DFT results

PBE gives TaSi3C4 (Cm) (biaxially strained by +1% in the (100) plane) a density of states within about 0.2 eV of the Fermi level of 0.202 states/eV per atom, an energy relative to the unstrained cell of 1.637 meV/atom and a mean in-plane stress, positive in tension of 3.317 GPa.
PBEsol predicts that Ag3Cu2NiSn2 (Pm) (+4.5% biaxial strain parallel to (001), zero out-of-plane strain) has a density of states within about 0.2 eV of the Fermi level of 0.378 states/eV per atom, an energy relative to the unstrained cell of 42.81 meV/atom and a mean in-plane stress, positive in tension of 8.354 GPa.
PBE predicts that L10 AgAu (+2% axial strain along [100] at fixed cross-section) has a density of states within about 0.2 eV of the Fermi level of 0.284 states/eV per atom, a mean Fermi velocity of 12.31 10⁵ m/s, an energy relative to the unstrained cell of 3.229 meV/atom and a uniaxial stress, positive in tension of 2.816 GPa.
PBE predicts that CoMn (Pm-3m) has a density of states within about 0.2 eV of the Fermi level of 0.874 states/eV per atom, a mean Fermi velocity of 2.976 10⁵ m/s, a spin polarisation near the Fermi level of 83.32 % and a largest spin moment on one atom of 2.747 μB.
PBEsol gives ordered Hf0.5Ti0.5N (Pmmn) (+3% biaxial strain parallel to (001), zero out-of-plane strain) a density of states within about 0.2 eV of the Fermi level of 0.394 states/eV per atom, an energy relative to the unstrained cell of 36.57 meV/atom and a mean in-plane stress, positive in tension of 17.77 GPa.
PBE+D3(BJ) predicts that TiSn2Se6 (R-3) (-1.5% biaxial strain in the (0001) plane) has a density of states within about 0.2 eV of the Fermi level of 0.405 states/eV per atom, an energy relative to the unstrained cell of 3.211 meV/atom and a mean in-plane stress, positive in tension of -1.496 GPa.
PBE predicts that Pt3SSe3Te2 (P3m1) (+1.5% biaxial strain in the (0001) plane) (remark: doubtful) has a density of states within about 0.2 eV of the Fermi level of 0.292 states/eV per atom.
PBE gives ZrWMoC2 (R3m) a density of states within about 0.2 eV of the Fermi level of 0.670 states/eV per atom, a Drude plasma energy (mean over directions) of 4.702 eV, a Drude plasma energy (in the basal plane) of 4.775 eV, a Drude plasma energy (along c) of 4.552 eV, a resistivity times mean free path, ρλ (mean over directions) of 9.534 10⁻¹⁶ Ω m² and a resistivity times mean free path, ρλ (in the basal plane) of 9.112 10⁻¹⁶ Ω m².